C2TiV [I41/amd], compare: mixture by RPBE against the same mixture -> energy in RPBE above the mixture of its competing phases 49 meV per atom
AgBaLiS2 [I-4m2] by an optimally tuned hybrid with spin-orbit coupling -> calculated band gap 2.82 eV
AsGdRh [I41md] by r2SCAN meta-GGA -> calculated band gap 0.00 eV
BiCsPb [Imm2] by r2SCAN meta-GGA -> energy of formation -0.42 eV/atom
K2NbO6Ru [R-3] by r2SCAN meta-GGA -> density 4.11 g/cm³, energy above competing phases 26 meV/atom, cohesive energy 5.22 eV/atom
AgCl6Cs2Mo [Fm-3m] by r2SCAN+U+rVV10 -> energy of formation -1.65 eV/atom
FSY [P63mc] by r2SCAN meta-GGA -> calculated band gap 2.88 eV
CoLi2S2 [P-4m2] by r2SCAN meta-GGA -> calculated band gap 1.36 eV
Cl10Cs3NW2 [I4/mmm] by r2SCAN+U+rVV10 (remark: the magnetic order is undecided) -> net moment 0.00 μB/atom
CaCoO5V2 [C2221] by r2SCAN+U -> net moment 0.00 μB/atom
AgBrCl [C2/m] by HSEsol -> volume 24.6 Å³/atom
ordered Na0.5Li0.5Si [C2/c] by DD-r2SCANH -> excess of the least direct gap over the band gap by DD-r2SCANH 0.21 eV
B2MgNi3 [P6222] by r2SCAN meta-GGA -> net moment 0.00 μB/atom
Co2Nb4O13 [C2/m] by r2SCAN+U -> density 4.84 g/cm³
Ag2BiTeI3 [Pm] by HSE06 hybrid DFT -> calculated band gap 2.08 eV
ordered Mg0.8Cd0.2S [C2/m] by r2SCAN+rVV10 -> net moment 0.00 μB/atom